DFT results

Q: What does GGA-PBEsol give for Pd replacing Ta at a ⟨100⟩ dislocation of edge character in elemental tantalum (Ta) [Im-3m] (Burgers vector ⟨100⟩, line along ⟨011⟩, glide plane (011), one defect per 9.3 Å of line)?
A: The distance between Pd and its closest neighboring atom at the core is 2.63 Å, the q_Löwdin(Pd) at the dislocation core is 0.39 e, the distance from the dislocation core center to the most stable site is 1.3 Å and the excess Voronoi volume of its most stable site in the clean dislocation core is -9.6 %.

Task: estimate the GGA-PBEsol result for palladium replacing platinum at the 60-degree (1/2)⟨110⟩ dislocation in platinum (Pt) [Fm-3m] (Burgers vector 1/2⟨110⟩, line along ⟨110⟩, glide plane (111), one defect per 8.3 Å of line).
Answer: distance between Pd and its closest neighboring atom at the core 2.70 Å, q_Löwdin(Pd) at the dislocation core 0.16 e, distance from the dislocation core center to the most stable site 2.6 Å and excess Voronoi volume of its most stable site in the clean dislocation core 7.4 %